Calculations on a 2D form of InS (space group R-3m) (1L nanosheet) with HSE06+D3 yield an ionization potential (IP) of 6.86 eV.
With r2SCAN+D4, we obtain for a sheet of Sr2ZnO2I2 (space group I4/mmm) (1 layer) an ionization potential (IP) of 5.44 eV.
Calculations on the Cs₂PdS₂ (010) surface (space group Immm) (d_slab = 14.7 Å) with DFT-r2SCAN yield an ionization potential (IP) of 3.78 eV.
Calculations on the (11-20) surface of LiCaGaF6 (space group P312) (10.2 Å film) with r2SCAN+D3(BJ)-ATM+SOC yield an ionization potential (IP) of 8.83 eV.
Calculations on the GeHfO₈Ti₂ (010) surface (space group Immm) (d_slab = 9.7 Å) with BEEF-vdW yield an ionization potential (IP) of 7.55 eV.
With DFT-HSE06, we obtain for the AlGa₃N₄ (11-20) surface (space group R3m) (d_slab = 6.3 Å) an ionization potential (IP) of 6.42 eV.
Calculations on Te-site vanadium in a sheet of Se₆TeTi₂ (on 1 of 5 sublattice sites) with DFT-HSE06 (remark: doubtful) yield an ionization potential (IP) of 5.96 eV.
With DFT-r2SCAN, we obtain for the Cu₂HfS₃ (110) surface (space group C2/m) (d_slab = 3.6 Å) an ionization potential (IP) of 5.58 eV.
Calculations on the BaBe₂N₂ (101) surface (space group I4/mcm) (d_slab = 7.0 Å) with DFT-r2SCAN yield an ionization potential (IP) of 3.24 eV.
Calculations on a 2D form of AlAsSSi (space group P3m1) (3-layer-thick film) with HSE06+D3 (remark: doubtful) yield an ionization potential (IP) of 6.24 eV.
Calculations on the (100) surface of Sr3GeO (space group Pnma) (7.1 Å film) with r2SCAN+D3(BJ)-ATM yield an ionization potential (IP) of 2.00 eV.
Calculations on the Pb₆Se₅ (010) surface (space group C2/m) (d_slab = 6.3 Å) with HISS (remark: doubtful: this k-mesh is coarse for a metal) yield an ionization potential (IP) of 5.18 eV.